GeAs2S6 (R3)
functional: TASK
calculated difference between the minimum direct gap and the fundamental gap with the TASK functional: 0.31 eV

cubic HoTl (Pm$\bar{3}$m, cubic)
functional: r2SCAN
electrical resistivity due to phonon scattering at 300 K in the direction of highest conductivity, calculated with r²SCAN: 33.42 micro-ohm cm

Ti4ON (Fdd2), (101) surface
functional: r2SCAN
surface energy per unit area: 2.28 J/m2

rhombohedral lutetium carbodiimide (R32, rhombohedral)
functional: r2SCAN with the gap of HSE06, with independent particles
extinction coefficient k of the film at 193 nm: 0.82
index of refraction of the film at 193 nm: 2.21

defect chalcopyrite ZnGa2Se4 (I-4), (102) surface
functional: r2SCAN+rVV10
surface energy per unit area: 0.67 J/m2

triclinic lithium ditungstate (P$\bar{1}$, triclinic)
functional: HSE06, of the electrons alone, at long wavelengths
optical birefringence: 0.185
refractive index n: 1.815

cubic BaBi$_{3}$ (Pm$\bar{3}$m, cubic), (100) slab
functional: r2SCAN+rVV10
work function φ: 4.09 eV

cubic stannic sulfide (Fd$\bar{3}$m, cubic)
functional: HSE06
calculated electronic band gap: 2.01 eV
expt.: SnS2 (CdI2 type, P-3m1): band gap = 2.21 eV (indirect, optical absorption)

orthorhombic Fe$_{5}$B$_{6}$ (Cmmm, orthorhombic), (151) slab
functional: r2SCAN
surface energy per unit area: 2.07 J/m2

trigonal LaCuO$_{2}$ (P3m1, trigonal)
functional: r2SCAN
ion-clamped dielectric constant (r²SCAN): 5.34

In3SbTe3 (Cm), carriers: electrons
functional: HSE06
HSE06 electron effective mass along the lightest direction: 0.09 m0
largest principal electron effective mass (HSE06): 0.18 m0
assured DOS mass m$_{d}$* for electrons from HSE06: 0.10 m0
electron complexity factor (HSE06): 0.9
assured N$_{v}$*K* for electrons (HSE06): 0.9
smallest HSE06 direct gap between the first and second conduction bands near the band edge: 0.46 eV

triclinic Li$_{4}$Mn$_{3}$Fe$_{3}$Sb$_{2}$O$_{16}$ (P1, triclinic)
functional: r2SCAN+U
cell volume per atom: 10.5 Å³ per atom

tetragonal Ag$_{2}$BeGeSe$_{4}$ (I$\bar{4}$, tetragonal)
functional: r2SCAN
modulus of rigidity (G): 18 GPa
Young's modulus E: 50 GPa

tetragonal Zr$_{4}$CuP (P4/mcc, tetragonal)
functional: r2SCAN
ΔH$_{f}$: -0.62 eV/atom

NaScGe₂O₆ pyroxene, (111̄) face
functional: r2SCAN
surface energy per unit area: 0.98 J/m2

trigonal Bi$_{2}$SbTe$_{3}$ (P$\bar{3}$m1, trigonal)
functional: rev-vdW-DF2
cell volume per atom: 34.1 Å³ per atom

RbCu3Se2 (P-3m1), (0001) surface
functional: r2SCAN
surface energy per unit area: 0.24 J/m2

iridium
functional: r2SCAN
crystallographic density D$_{x}$: 22.48 g/cm³
cohesive energy (E$_{coh}$): 7.10 eV/atom
D(E$_{F}$): 0.874 per eV per atom
expt.: density = 22.4 g/cm³ (from specific gravity), cohesive energy = 665 kJ/mol, or 6.89 eV per atom (enthalpy of atomization)

monoclinic Sc$_{3}$ZnGa$_{3}$ (C2/m, monoclinic)
functional: r2SCAN
modulus of rigidity (G): 58 GPa
Young's modulus E: 142 GPa

rhodochrosite (manganous carbonate) (R$\bar{3}$c, rhombohedral)
functional: r2SCAN
ΔH$_{f}$: -1.74 eV/atom
expt.: formation enthalpy = -213.9 kcal/mol (crystalline)

AuAsO4 (C2/c)
functional: r2SCAN+rVV10
crystallographic density D$_{x}$: 6.40 g/cm³
energy above the lowest-energy combination of other phases: -17 meV/atom
cohesive energy (E$_{coh}$): 3.83 eV/atom

tetragonal Ir$_{5}$In$_{2}$Sn$_{5}$ (I4mm, tetragonal), (312) slab
functional: r2SCAN
surface energy per unit area: 1.28 J/m2

trigonal TiTa$_{6}$Nb$_{2}$ (P$\bar{3}$m1, trigonal), (01$\bar{1}$2) slab
functional: r2SCAN
surface energy per unit area: 2.60 J/m2

LaScTeO6 (P-31c)
functional: r2SCAN, harmonic
softest optical mode frequency at the Γ point (r2SCAN, negative for an unstable mode): 91 cm-1
max. phonon frequency at q = 0 (r2SCAN, without NAC): 720 cm-1
lowest r2SCAN vibrational frequency among modes that double the unit cell (negative for an imaginary mode): 19 cm-1
frequency of the leading phonon instability in r²SCAN (negative, 0 if no mode is unstable): 0 cm-1
highest r2SCAN phonon frequency: 726 cm-1
average phonon frequency ⟨ω⟩ calculated with r2SCAN: 365 cm-1